At the HSE06-D3(BJ)//r²SCAN+rVV10 with a CCSD(T) cluster correction level, the etch step (*Si)3Si• + CCl4(g) → (*Si)3SiCl + CCl3(g) (the dangling bond taking Cl from CCl4) on Si(111) with one F bonded to every outermost Si atom (1.15 nm² surface cell) (remark: not checked against measurements) shows an adsorption energy of the reactant in the initial state, negative when bound of -0.44 eV, an energy change of reaction, separated reactants to products after desorption of -1.23 eV, a reaction energy from the separated reactants to the adsorbed products, before desorption of -1.51 eV and an E_des of the gaseous product of 0.28 eV.
According to ωB97M-V//r²SCAN+rVV10 with a CCSD(T) cluster correction, the etch step (*O)2SiF2 + H2O(g) → (*O)SiF2(OH) + *OH (H2O breaking the Si-O back bond) on amorphous SiO2 with 4.1 OH per nm² (at a site where one Si atom starts bonded to F at 1.58, F at 1.58, O at 1.59, O at 1.61 Å, 1.45 nm² cell) (remark: not checked against measurements; one patch of a glass that a learned potential made; one site of one small amorphous model; the reference surface relaxed to a lower form; the surface is metastable, as it has a lower form) has an adsorption energy of the reactant in the initial state, negative when bound of -0.32 eV and an E(product) − E(separated reactants) of -0.16 eV.
At the ωB97M-V//r²SCAN+rVV10 level, the etch step (*Ge)2(*GeH)GeH + H2O(g) → (*Ge)(*GeH)GeH(OH) + *GeH (H2O breaking the Ge-Ge back bond) on dimer-reconstructed Ge(100)-(2×1) surface with each dimer atom capped by one H (1.28 nm² surface cell) (remark: not checked against measurements) shows an adsorption energy of the reactant in the initial state, negative when bound of -0.26 eV and an E(product) − E(separated reactants) of 0.75 eV.
According to HSE06-D3(BJ)//r²SCAN+rVV10, the etch step (*Si)2(*SiH)GeH + Cl2(g) → (*Si)(*SiH)GeHCl + *SiCl (Cl2 breaking the Ge-Si back bond) on Si0.5Ge0.5(100) (2×1) reconstruction with one H on each atom of the dimers (four-coordinate germanium site, initial bond distances 1.54 Å to hydrogen and 2.40, 2.41 and 2.44 Å to silicon, 1.22 nm² cell) (remark: not checked against measurements; one random arrangement of the alloy) has an adsorption energy of the reactant in the initial state, negative when bound of -0.30 eV and a ΔE_rxn (separated reactants → product, most favourable site found) of -1.93 eV.
According to ωB97M-V//r²SCAN+rVV10, the reaction O-H* + MoO2Cl2 → O-MoO2Cl* + HCl (first ligand exchange) on hydroxylated monoclinic-phase ZrO2 (-111), bridging OH site density 4.5 per nm² (1.33 nm² surface cell) (remark: not checked against measurements) has a ΔE_ads before reaction (negative if bound) of -2.72 eV, an energy change on going from the separated reactants to the separated products of -1.94 eV, a reaction energy from separated reactants to adsorbed products, before desorption of -2.28 eV and a product desorption energy of 0.34 eV.
According to HSE06-D3(BJ)//r²SCAN+rVV10 with a ωB97M-V cluster correction, the etch step (*N)2(*NH)SiF + H2O(g) → (*N)2SiF(OH)···*NH2 (H2O adding across the Si-N back bond (to *NH)) on (0001) surface of β-Si3N4 terminated by F (6.0 nm⁻²) and NH (6.0 nm⁻²) (1.50 nm² surface cell) (remark: not checked against measurements) has an energy of adsorption before reaction (negative = favourable) of -0.37 eV and an E(product) − E(separated reactants) of 0.66 eV.
According to r²SCAN+rVV10, the reaction O-H* + AlCl3 → O-AlCl2* + HCl (first ligand exchange) on hydroxylated α-Al2O3(0001), with 15.3 bridging OH per nm² (1.37 nm² cell) (remark: not checked against measurements) has a ΔE_ads before reaction (negative if bound) of -2.99 eV, an energy change on going from the separated reactants to the separated products of -1.60 eV, an E(separated products, best site found) − E(separated reactants) of -1.84 eV, a reaction energy from separated reactants to adsorbed products, before desorption of -2.17 eV and a product desorption energy of 0.57 eV.